Calculated properties

Cu₃VSe₂Te₂ (Cmm2), P1 order; HSE06; total energy with respect to the Cmm2-ordered phase -0.060 meV atom⁻¹
V₂MoO₈ (P1), Cm order; GGA-PBEsol (remark: doubtful: a label or description may not fit the structure that was computed); total energy with respect to the Cmm2-ordered phase 14.98 meV atom⁻¹
Li₃NbS₂Se₂ (Cc), Cc order with 67% unlike pairs; MACE-MPA-0+D3(BJ) (machine-learned potential) (remark: doubtful: a label or description may not fit the structure that was computed); total energy with respect to the Cmm2-ordered phase 1.251 meV atom⁻¹
Ga2In2P3As (Cc); HSE06; total energy with respect to the Cmm2-ordered phase 6.444 meV atom⁻¹
In₂Ga₂PAs₃ (F4̄3m); PET-MAD-S 1.6 (machine-learned potential); total energy with respect to the Cmm2-ordered phase 13.10 meV atom⁻¹
In₃AlP₂Sb₂ (C2); PBEsol+D3(BJ) (remark: doubtful: it includes the strain energy of another functional's geometry); total energy with respect to the Cmm2-ordered phase 5.998 meV atom⁻¹